[HSE06 on r2SCAN geometries] melt-quenched amorphous InGaZnO4 (quench rate 270 K/ps), In atom (with a share of the trapped electrons; neighbours O at 2.04, 2.14, 2.32 and 2.46 Å; nearest metal In at 2.84 Å; 3.39 Å from the defect) at interstitial H (charge -1; as a hydroxyl; nearest metals Ga at 2.3 Å, Ga at 2.3 Å, Zn at 2.4 Å, Zn at 2.5 Å and In at 3.2 Å) (remark: such values missed their lab check, which had only other elements; a learned potential made the glass; metals trap two of the electrons, and in HSE06 such forms are almost never as stable as charge +1; includes a lasting rearrangement of the glass): ¹¹⁵In nuclear quadrupole coupling constant (C_Q) = -352 MHz, asymmetry η_Q of the quadrupole coupling tensor = 0.80